First-principles data

Calculations on tetragonal Pd₅CdP [P4/mmm] with DFT (PBEsol) yield a heat of formation of -0.5 eV/atom.

Calculations on CsPdO6Cl [P312] with DFT (PBEsol) yield a heat of formation of -0.3 eV/atom.

With PET-MAD-S 1.6 (machine-learned potential), we obtain for monoclinic TaSnSi₂CGe₃ [Cm] a heat of formation of 0.4 eV/atom.

Calculations on cubic K₆OSI₂ [Fm-3m] with MACE-MPA-0 (machine-learned potential) yield a heat of formation of -1.3 eV/atom.